Computed values

IrSCl3 in P2_1 was studied in r2SCAN+rVV10, where its formation energy from the elements equals -0.65 eV atom⁻¹.

Within PBEsol against the same structure, rock-salt InN in Fm-3m (compare: structure) is found to have a PBEsol total energy minus that of the lower structure in the attempt's report of 166 meV atom⁻¹.